{"compound": "tetragonal Li2BaSe2", "space_group": "I4/mmm", "method": "GGA-PBEsol", "elastic Debye temperature [K]": 273.3}